Bi2O6PbZr (R3, No. 146), R3 order with 20% unlike pairs by DFT-LDA -> theoretical density 8.816 g/cm³, nearest-neighbor distance averaged over all atoms 2.186 angstrom, a-axis lattice constant 5.866 angstrom, lattice parameter c 30.81 angstrom
KInSTe (Pmm2) by r2SCAN meta-GGA -> theoretical density 3.530 g/cm³, nearest-neighbor distance averaged over all atoms 2.730 angstrom, a-axis lattice constant 4.146 angstrom, unit cell dimension b 4.498 angstrom, lattice parameter c 7.911 angstrom, ⟨d_NN⟩ (In site, 4-fold coordination) 2.661 angstrom
IrAg3 (Pnnm) by DFT (PBE) -> theoretical density 12.79 g/cm³, nearest-neighbor distance averaged over all atoms 2.753 angstrom, a-axis lattice constant 5.086 angstrom, unit cell dimension b 9.571 angstrom, lattice parameter c 2.753 angstrom, ⟨d_NN⟩ (Ir site, 12-fold coordination) 2.869 angstrom
Na3Bi (Fm-3m) by DFT (PBEsol) -> theoretical density 4.216 g/cm³, nearest-neighbor distance averaged over all atoms 3.288 angstrom, a-axis lattice constant 7.594 angstrom, ⟨d_NN⟩ (Bi site, 8-fold coordination) 3.288 angstrom; vs measured: Na3Bi (hexagonal, P63/mmc): density = 3.7 g/cm³ (calculated density)
lead indium tantalate (I4/m, No. 87) by r2SCAN meta-GGA -> theoretical density 9.767 g/cm³, nearest-neighbor distance averaged over all atoms 2.136 angstrom, a-axis lattice constant 5.747 angstrom, lattice parameter c 8.301 angstrom, ⟨d_NN⟩ (Pb site, 8-fold coordination) 2.752 angstrom
B20 manganese monosilicide, -0.5% biaxial strain in the (001) plane by DFT (PBEsol) -> theoretical density 6.213 g/cm³, nearest-neighbor distance averaged over all atoms 2.255 angstrom, shortest bond length from Si to its first coordination sphere 2.255 angstrom, longest Si–X distance (X = first-shell neighbor) 2.767 angstrom, strain along the (001) plane normal 0.323 %; vs measured: unstrained MnSi (cubic, P213): density = 5.9 g/cm³
C2SiTi (Pm, No. 6), Pm order with 67% unlike pairs by DFT (PBEsol) -> theoretical density 3.571 g/cm³, nearest-neighbor distance averaged over all atoms 1.936 angstrom
NbO6Sr2Zr (P4/mmm, No. 123) by DFT (PBEsol) -> theoretical density 5.589 g/cm³, nearest-neighbor distance averaged over all atoms 2.192 angstrom, a-axis lattice constant 4.072 angstrom, lattice parameter c 8.161 angstrom, ⟨d_NN⟩ (Nb site, 4-fold coordination) 2.017 angstrom